{"compound": "Si₀.₅Ge₀.₅(100)-(2×1):Cl with one Cl per dimer atom", "system": "surface Cl atom (bonded to Si; 1.9 Å below the adsorbate-free surface's top heavy atom) beside intact adsorbed RuO4, surface coverage 0.82 nm⁻²", "method": "r2SCAN+rVV10", "remark": "one random arrangement of the alloy; at best metastable, as a reacted form is lower; a bond of the surface opens", "bond length Cl-Si [Å]": 2.11}
{"compound": "Si(100)-(2×1) with every dimer capped by one OH and one H, the OH groups aligned on one side of the row", "system": "Cl atom (bonded to Si of the surface) of reacted SnCl4 (split into Cl3Sn (on Si) and Cl (on Si)), surface coverage 0.85 nm⁻²", "method": "r2SCAN+rVV10", "remark": "the surface is metastable, as it has a lower form; other products may be lower", "bond length Cl-Si (to the surface) [Å]": 2.08, "height above the adsorbate-free surface's top heavy atom [Å]": 0.0}
{"compound": "adsorbate-free β-Si₃N₄(10-10)", "system": "Cl atom (bonded to Si, and to Si of the surface) of intact adsorbed SiMe3Cl, surface coverage 0.76 nm⁻²", "method": "r2SCAN+rVV10", "remark": "at best metastable, as a reacted form is lower", "bond length Cl-Si [Å]": 2.26, "bond length Cl-Si (to the surface) [Å]": 2.25, "height above the adsorbate-free surface's top heavy atom [Å]": 2.5}
{"compound": "clean Rh(111)", "system": "Cl atom (bonded to Si, and to Rh of the surface; one of 3 alike) of intact adsorbed SiHCl3, surface coverage 1.01 nm⁻²", "method": "r2SCAN+rVV10", "remark": "at best metastable, as a reacted form is lower", "bond length Cl-Si [Å]": 2.04, "bond length Cl-Rh (to the surface) [Å]": 2.80, "height above the adsorbate-free surface's top heavy atom [Å]": 2.8}
{"compound": "clean anatase TiO₂(101)", "system": "Cl atom (in Cl2HSi; bonded to Si, and to Ti of the surface; one of 2 alike) of reacted SiHCl3 (split into Cl2HSi (on O and Ti) and Cl (on Ti)), surface coverage 0.86 nm⁻²", "method": "r2SCAN+rVV10", "remark": "other products may be lower", "bond length Cl-Si [Å]": 2.08, "bond length Cl-Ti (to the surface) [Å]": 2.90, "height above the adsorbate-free surface's top heavy atom [Å]": 1.8}